DFT results

PET-OMAD-S+D3(BJ) (machine-learned potential) gives a 2D sheet of hexagonal SeTeW in P6_3mc (thickness of 3 layers) a cleavage energy of 1.1 J m-2.
DFT (PBEsol) gives a neutral Li-on-Ga antisite (LiGa) in trigonal lithium thiogallate (LiGaS2) in P3m1 (simulation box of 36 atoms) (remark: doubtful: the moment doesn't fit the electron count, so bands are partly filled on this k-mesh) a computed largest spacing between adjacent energy levels near the Fermi level of 0.863 eV and a computed ε(lowest unoccupied) − ε(highest occupied) of 0.000 eV. In the lab, undoped LiGaS2 (Pna21) shows a band gap of 4.15 eV.
DFT (PBE) gives a (100) slab of monoclinic indium oxide (In2O3) in C2/m (17.4 Å slab) a computed bandgap energy of 0.8 eV. Experimentally, bulk In2O3 (Ia-3) has a band gap of 2.8 eV (indirect).
RPBE predicts that a (100) slab of orthorhombic GaIn2P3 in Imm2 (8.1 Å slab) has a computed bandgap energy of 1.4 eV.
WC gives a neutral Mg-on-Li antisite in LiMg2Pt in R-3m (under +2% of biaxial strain in the (111) plane, 32-atom cell) a density of electronic states g(E) within roughly 0.4 eV on either side of the Fermi level of 0.355 states/eV per atom.
DFT (PBEsol) gives a (110) slab of zinc-blende cadmium oxide (5.4 Å slab) a CBM depth below vacuum of 4.8 eV.
DFT (PBE) gives a (11-20) slab of trigonal As2GaIn2Sb in P3m1 (6.6 Å slab) an ionization potential of 4.9 eV.
DFT (PBEsol) predicts that a neutral Nb vacancy (VNb) in orthorhombic HfN4NbTi2 in Pmm2 (simulation box of 32 atoms) has a density of electronic states g(E) within roughly 0.4 eV on either side of the Fermi level of 0.375 states/eV per atom.